1. an O vacancy holding one H in amorphous In-Sn oxide (In:Sn = 5:1), mean over sites: HISS (remark: a learned potential made the glass; not checked against measurements; some of its traps are shallow in r2SCAN, and may ionise in a larger cell; leaves out sites that trap nothing; at some sites another trap is over 1 eV lower) (+1/-1) level's depth below the conduction band minimum -0.91 eV, +1/-1 defect level depth below the conduction band edge (positive = below EC), after any hop to a lower-energy site in each charge state -1.05 eV
2. O_i in amorphous In2O3, at a site where it rests at charge 0 as a peroxide ion, with O bonded to In at 2.17 Å, In at 2.46 Å, In at 2.46 Å, and O bonded to In at 2.12 Å, In at 2.22 Å: r2SCAN (remark: a learned potential made the glass; not checked against measurements, and a related check on crystals missed; a single hole may be bound too weakly; one site in one model; may include the glass's own relaxation; includes a lasting rearrangement of the glass) (0/-1) level's depth below the conduction band minimum 0.58 eV, (0/-1) level relative to the valence band maximum 0.50 eV
3. Cl on O's site in amorphous InGaZnO4 (cooled at 270 K/ps), at an O site originally bonded to Ga at 1.87 Å, Zn at 2.03 Å, Zn at 2.05 Å, In at 2.26 Å: HSE06 (remark: a learned potential made the glass; not checked against measurements; one site in one model; one of its charges may have a lower form; includes a lasting rearrangement of the glass; in a larger cell the conduction band may take its electrons) (+1/-1) level's depth below the conduction band minimum -0.33 eV
4. interstitial oxygen in amorphous indium gallium zinc oxide (In:Ga:Zn = 1:2:1), at a site where it rests at charge 0 as a peroxide ion, with O bonded to Ga at 1.87 Å, Zn at 2.22 Å, and O bonded to Zn at 1.96 Å, In at 2.15 Å: DD-PBE0 (remark: a learned potential made the glass; not checked against measurements, and a related check on crystals missed; a single hole may be bound too weakly; one site in one model; includes a lasting rearrangement of the glass) (0/-1) level's depth below the conduction band minimum 1.30 eV, (-1/-2) level's depth below the conduction band minimum 1.96 eV, (0/-1) level relative to the valence band maximum 2.58 eV, (-1/-2) level relative to the valence band maximum 1.92 eV
5. N-doped amorphous In-Ga-O (one N_O, In:Ga = 1:5), at an O site originally bonded to Ga at 1.86 Å, Ga at 1.89 Å, In at 2.08 Å: HISS (remark: a learned potential made the glass; not checked against measurements, and a related check on crystals missed; a single hole may be bound too weakly; one site in one model) (0/-1) level's depth below the conduction band minimum 1.35 eV, (0/-1) level relative to the valence band maximum 2.90 eV
6. O2 as a molecular interstitial in an amorphous oxide with cation composition Ga:Zn = 5:1, mean over sites beside voids: HISS (remark: a learned potential made the glass; not checked against measurements, and a related check on crystals missed) (0/-2) level's depth below the conduction band minimum 1.42 eV, (0/-1) level's depth below the conduction band minimum 1.57 eV, (-1/-2) level's depth below the conduction band minimum 1.27 eV
7. interstitial H in amorphous In-Al-Zn oxide (In:Al:Zn = 3:1:2), 154-atom sample no. 4: DD-PBE0 (remark: a learned potential made the glass; not checked against measurements) (+1/-1) transition level below the conduction band minimum (most stable site for each charge state, hydride only for charge -1) -0.63 eV, energy of the conduction band minimum relative to the (+1/-1) transition level, between each charge state's most favourable site -0.18 eV
8. interstitial H in amorphous In-Hf-Zn oxide (In:Hf:Zn = 3:1:2), mean over sites: HISS (remark: a learned potential made the glass; not checked against measurements) charge transition level ε(+1/-1) below the CBM with the -1 state restricted to the hydride -0.24 eV
9. F on O's site in amorphous Ga-Zn oxide (Ga:Zn = 1:5), at an O site originally bonded to Zn at 1.82 Å, Zn at 2.05 Å, Zn at 2.12 Å, Zn at 2.18 Å: HSE06 (relaxed in HSE06) (remark: a learned potential made the glass; not checked against measurements; one site in one model; one of its charges may have a lower form) (+1/-1) level's depth below the conduction band minimum -0.35 eV
10. oxygen vacancy in amorphous In–Nb–O (In:Nb = 5:1), mean over sites: HISS (remark: a learned potential made the glass; not checked against measurements; single trapped electrons weren't searched, and may be lower in hybrids; at some sites another trap is over 1 eV lower) +2/0 charge transition level below the conduction-band edge, without any site change between charge states 0.13 eV
11. ferroelectric LiTaO3, Si substituting for Li (Si(Li)): HSE06 (remark: a less sure level; may be too deep; the host's gap is unsure) (+3/+2) level's depth below the conduction band minimum 0.42 eV
12. N-doped amorphous Ga-Zn-O (one N_O, Ga:Zn = 1:1), mean over sites: r2SCAN (remark: a learned potential made the glass; not checked against measurements, and a related check on crystals missed; a single hole may be bound too weakly) (+1/0) level's depth below the conduction band minimum 1.48 eV, (0/-1) level's depth below the conduction band minimum 0.84 eV, (+1/0) level relative to the valence band maximum 0.23 eV, (0/-1) level relative to the valence band maximum 0.87 eV
13. interstitial H in amorphous In-Ta oxide (In:Ta = 5:1), mean over sites: DD-PBE0 (remark: a learned potential made the glass; not checked against measurements; single trapped electrons weren't searched, and may be lower in hybrids; some of its traps are shallow in r2SCAN, and may ionise in a larger cell) (+1/-1) level's depth below the conduction band minimum -0.23 eV, +1/-1 defect level depth below the conduction band edge (positive = below EC), after any hop to a lower-energy site in each charge state -0.27 eV
14. O_i in a-In-Zn-O (In:Zn = 5:1), at a site where it rests at charge 0 as a peroxide ion, with O bonded to Zn at 1.95 Å, In at 2.36 Å, and O bonded to Zn at 2.12 Å, In at 2.15 Å: r2SCAN (remark: a learned potential made the glass; not checked against measurements, and a related check on crystals missed; the RPA puts such levels lower in energy; one site in one model; includes a lasting rearrangement of the glass) (0/-2) level's depth below the conduction band minimum 0.39 eV
15. self-trapped holes (a peroxide at charge +2) in amorphous In-Ga-Zn oxide (In:Ga:Zn = 2:3:1), on atoms within a few Å of an O site at the top of the valence band, originally bonded to Ga at 1.90 Å, Zn at 1.96 Å, In at 2.09 Å: HSE06 (remark: a learned potential made the glass; not checked against measurements, and a related check on crystals missed; one site in one model) (+2/0) level's depth below the conduction band minimum 1.57 eV, (+2/0) level relative to the valence band maximum 1.26 eV
16. O2 as a molecular interstitial in an amorphous oxide with cation composition Ga:Zn = 2:1, at a site beside a void where it rests at charge 0 as a triplet O2 molecule, with O bonded to no metal, and O bonded to no metal: HSE06 (relaxed in HSE06) (remark: a learned potential made the glass; not checked against measurements, and a related check on crystals missed; one site in one model) (0/-1) level's depth below the conduction band minimum 0.43 eV, (-1/-2) level's depth below the conduction band minimum 0.93 eV
17. 2H-MoS2 (space group P63/mmc), interstitial Ru: DD-RSH-CAM (remark: a lower state may be missing; less sure for a partly filled d or f shell; this method missed its lab check) (0/-1) level's depth below the conduction band minimum 0.47 eV
18. F-doped amorphous In-Zn-O (one F_O, In:Zn = 1:3), mean over sites: DD-PBE0 (remark: a learned potential made the glass; not checked against measurements; some sites trap no further electrons; some of its traps are shallow in r2SCAN, and may ionise in a larger cell) (+1/-1) level's depth below the conduction band minimum -1.03 eV